Calculations on Ni impurity at the fcc-Cu Σ13(431)[1̄11] STGB (0.98 nm² per solute atom) with GGA-PBEsol (remark: the same calculation in r2SCAN missed its lab check) yield a ΔE_seg for the most stable segregation site, bulk Cu substitutional reference (negative = attractive) of 0.02 eV.